| crystal | space group | theory | conduction-band effective mass [m₀] |
|---|---|---|---|
| Ba2Sb2Se5 | P2_1/c, No. 14 | r²SCAN+D3(BJ) | 0.51 |